Calculated properties

r2SCAN+rVV10 gives Sr2HfTe4 (001) (space group Pbam) a surface energy of 0.52 J/m^2. r2SCAN+rVV10 gives MoSi7Se8S7F (110) (space group P1) (remark: perhaps lowered by a distortion) a surface energy of 0.46 J/m^2. r2SCAN meta-GGA predicts that Sr2Si3O8 (001) (space group P21) has a surface energy of 1.08 J/m^2. r2SCAN meta-GGA gives the (112) surface of Li3VO4 (space group I-42m) a surface energy of 0.79 J/m^2. r2SCAN meta-GGA gives Sc3In(SH)4S4 (01-12) (space group P3m1) a surface energy of 0.29 J/m^2. r2SCAN+rVV10 gives Se5S (2-10) (space group P1) a surface energy of 0.21 J/m^2. r2SCAN meta-GGA gives the (011) surface of FeCoGe2 (space group P21) a surface energy of 1.21 J/m^2. r2SCAN meta-GGA predicts that the (110) surface of Ni5Zn6Ga2 (space group I-43m) (no spin) has a surface energy of 1.45 J/m^2. r2SCAN meta-GGA predicts that the (110) surface of La2GaAlN4 (space group I-4) has a surface energy of 1.09 J/m^2. r2SCAN meta-GGA predicts that TiTaW2 (331) (space group Fm-3m) has a surface energy of 3.01 J/m^2. r2SCAN meta-GGA gives Pd3PbSn5 (100) (space group P4/nmm) a surface energy of 0.61 J/m^2. r2SCAN meta-GGA predicts that Mg2CuZn3 (110) (space group P4332) has a surface energy of 1.25 J/m^2. GGA-PBEsol gives CaYNiGa3 (001) (space group P-4m2) (spin polarization neglected) a surface energy of 0.52 J/m^2. r2SCAN+rVV10 gives the (11-20) surface of NaSnP (space group R3m) a surface energy of 0.77 J/m^2. r2SCAN+rVV10 predicts that the (02-1) surface plane of (SF6)(F2) (space group P-1) (remark: perhaps lowered by a distortion) has a surface energy of 0.08 J/m^2. r2SCAN+rVV10 gives the (12-32) surface of Ge28Sb3 (space group R3m) a surface energy of 1.13 J/m^2. r2SCAN meta-GGA predicts that Mg4TiPd5 (010) (space group Cmmm) has a surface energy of 1.10 J/m^2. r2SCAN meta-GGA gives SmPtAl (210) (space group Pnma) a surface energy of 1.28 J/m^2. r2SCAN meta-GGA gives Sc13Ru7IrPt6Si (-321) (space group P1) a surface energy of 1.90 J/m^2. r2SCAN meta-GGA gives Mg17Ga12 (100) (space group I-43m) (remark: perhaps lowered by a distortion) a surface energy of 0.63 J/m^2. r2SCAN+rVV10 gives tantalum oxide triiodide (20-1) (space group C2/m) a surface energy of 0.13 J/m^2. r2SCAN+rVV10 predicts that Cs4CdSb4As10 (10-1) (space group C2) has a surface energy of 0.19 J/m^2. r2SCAN meta-GGA predicts that HfTa2N (001) (space group P4/nmm) has a surface energy of 2.02 J/m^2. r2SCAN meta-GGA gives TaAu2 (010) (space group Cmcm) a surface energy of 1.36 J/m^2.